DFT-r2SCAN gives a neutral vacancy on the La sublattice (V(La)) (9-fold site) in tetragonal La8Ge5Te (I-4) (28-atom supercell) a density of states within about 0.4 eV of the Fermi energy of 0.498 states/eV per atom.